Within transition-state theory on rev-vdW-DF2//r2SCAN+rVV10, the reaction Mo(cht)(CO)3 → Mo(cht)(CO)2* + CO (Mo(cht)(CO)3 = tricarbonyl(cycloheptatriene)molybdenum) at a full inhibitor layer of ethanol (bound by EtOH + OH* → C2H5O* + H2O; 5.4 per nm²), less one molecule per cell, on amorphous Al$_{2}$O$_{3}$ surface bearing 7.2 OH groups per nm² (surface cell area 1.11 nm², p = 10 Pa) (remark: not checked against measurements; from a constrained structure, not a true saddle; one patch of a glass that a learned potential made; the slab has a lower form; with estimated vibrations) is found to have a decadic logarithm of the rate coefficient in s⁻¹ for reaction out of the adsorbed state at 250 °C of -20.8.
A N$_\text{i}$ center in monoclinic ZrO$_{2}$ (P2$_{1}$/c, no. 14) (global-minimum configuration found for each charge state) was studied in DD-r2SCAN (remark: not checked against measurements), where its relaxation volume in charge state -1 with the Fermi level at the valence band maximum equals 7.0 Å³, its Ω$_{rel}$ for q = -1 with E$_{F}$ at the conduction-band minimum equals 6.7 Å³, its slope of defect formation energy vs. (001) biaxial tensile strain, charge state -1, Fermi level at VBM equals -81 meV/% and its dE^f/dε under [100] uniaxial tension, charge state -1, E$_{F}$ = E$_{V}$ equals -70 meV/%.
Within r2SCAN+rVV10, a vertical heterostructure of bottom MoSe$_{2}$ (AbA), middle WSe$_{2}$ (BaB) and top WSe$_{2}$ (AcA) monolayers (bottom-up stacking notation, uppercase anions, strained into a commensurate 1×1 cell) (remark: not checked against measurements) is found to have a CBM weight on layer 2 from the bottom of 0.00 % and a CBM weight on layer 3 from the bottom of 0.00 %.
A Ga atom (bonded to 5 O; 2.33 Å from the defect) at interstitial H (charge -1; as a hydroxyl; nearest metals Ga at 2.3 Å, Ga at 2.5 Å, Ga at 2.6 Å, Ga at 2.9 Å and Ga at 3.2 Å) in amorphous Ga$_{2}$O$_{3}$ was studied in DFT (r2SCAN) (remark: not checked against measurements; a learned potential made the glass; metals trap two of the electrons, and in HSE06 such forms are almost never as stable as charge +1; includes a lasting rearrangement of the glass; without the cell's charged background, about 0.2 eV higher per unit of positive charge; with the core hole its sign may differ), where its initial-state gallium 1s core-electron binding energy minus its mean value in the film without defects equals -0.12 eV and its initial-state contribution to the Ga 1s binding energy shift, referenced to the same atom with no defect present equals -0.23 eV.
an extra Na atom in amorphous ZnSnO3 (charge +1, mean over cells) was studied in DD-PBE0 on r2SCAN geometries (remark: not checked against measurements; a learned potential made the glass), where its E$_{m}$ for migration 10 Å away from the lowest-energy site equals 1.95 eV.
The etch step (*Si)3Si• + CH2F2(g) → (*Si)3SiF + CH2F(g) (the dangling bond taking F from CH2F2) on (111) surface of silicon with one F atop every top-layer Si atom (1.15 nm^2 surface supercell) was studied in r2SCAN+rVV10 (remark: not checked against measurements), where its adsorption energy before reaction (negative if bound) equals -0.26 eV, its reaction energy at infinite separation of both reactants and products equals -0.58 eV, its energy of the adsorbed products relative to the separated reactants, before desorption equals -0.70 eV and its ΔE$_{des}$ of the gaseous product equals 0.12 eV.
Within rev-vdW-DF2, the band of the torsion of OH bonded to Si (mixed with the Si-O stretch of OH bonded to Hf and Si; one mode per cell) at the reacting site before the step Hf-O-H* + SiH3(NiPr2) → Hf-O-SiH3* + HNiPr2 (earlier: HfCl4 binds at O-H and loses Cl as HCl, then H2O replaces the grafted group's Cl with OH, releasing HCl (three times)) on hydroxylated α-cristobalite SiO$_{2}$(101) (single silanols, 4.9 OH/nm²) (supercell cross-section 1.6 nm²) (remark: not checked against measurements) is found to have an infrared intensity I$_{⊥}$ (per cell, field perpendicular to the surface plane) of 16 km/mol.
An O$_\text{i}$ center in zinc blende GaAs (neutral charge state) was studied in r2SCAN + T-matrix and Boltzmann transport (remark: this method missed its lab check; rough, as an atom is too loosely held to be harmonic; its structure depends on the supercell's size), where its threshold defect concentration (10% decrease in lattice thermal conductivity κ$_{lat}$, 300 K) equals 2.1e+19 per cm³ and its threshold defect concentration (50% decrease in lattice thermal conductivity κ$_{lat}$, 300 K) equals 3.1e+20 per cm³.